DFT results

crystal & symmetry & theory & energy of formation [eV per atom] \\
\hline
LaNi$_{2}$P$_{2}$ & I4/mmm, No. 139 & r²SCAN & -1.1 \\
Y$_{2}$Zn$_{2}$Te & P-6m2, No. 187 & r²SCAN+rVV10 & -0.9 \\